Be(NH₂)Br (space group C222₁, No. 20) / DFT-HSE06 / theoretical bandgap: 6.34 eV
Li₃Cr₂O₅ (space group P1, No. 1) / r2SCAN+U / max. atomic moment: 2.35 Bohr magnetons / saturation magnetization: 0.00 T / energy gain of the FM state over the most stable alternative spin configuration: -3 meV per magnetic atom
InTeCl (indium telluride chloride) (space group Pnnm, No. 58) / r2SCAN+rVV10 / formation energy: -0.88 eV atom⁻¹
KRu₂As₂ (space group I4/mmm, No. 139) / r2SCAN+rVV10 / K0: 50 GPa